First-principles data

Compound  Symmetry  Case  Functional  Remark  Result
AlTe  C2/m  -  r2SCAN+rVV10  -  volume per atom 33.8 Å³ per atom
GdLi2SiN3  No. 12  -  r2SCAN+rVV10  -  incompressibility 80 GPa
ZnSiSe  No. 31  (010) surface plane  r2SCAN  -  surface energy 0.38 J/m²
Nb4PbNa3O12  No. 204  -  r2SCAN  -  theoretical VBM–CBM gap 0.00 eV
La2Te2O7  Fd-3m  (100) surface  r2SCAN  perhaps lowered by a distortion  surface energy 0.32 J/m²
Sn2Pt15Ta2Tm  No. 139  -  r2SCAN  -  incompressibility 232 GPa
TaNbSi  Pnma  -  r2SCAN  -  formation energy -0.59 eV per atom
WB6O12  No. 148  -  a learned potential, harmonic, on a structure that the potential relaxed and DFT didn't  -  lowest zone-center optical phonon frequency (MLIP, imaginary shown as negative) 91 1/cm; highest Γ-point phonon frequency without LO-TO splitting (machine-learning potential) 1469 1/cm; lowest cell-doubling zone-boundary phonon frequency (MLIP, imaginary modes shown as negative) 50 1/cm; largest imaginary phonon frequency from a machine-learning potential (given as negative, 0 if none) 0 1/cm; highest phonon frequency from a machine-learned interatomic potential 1585 1/cm; average vibrational frequency calculated with a machine-learned force field 645 1/cm
Hf24(CN)CN29  P1  -  r2SCANh  -  net spin moment 0.00 μB per atom
Ta7Ni3O20  No. 65  neutral V(O) center, O-rich chemical potentials  r2SCAN  -  formation enthalpy 5.30 eV
indium selenide bromide  No. 160  (0001) surface plane  r2SCAN+rVV10  -  surface energy 0.11 J/m²
Li2Bi4I  R-3m  -  r2SCAN+rVV10  -  net spin moment 0.00 μB per atom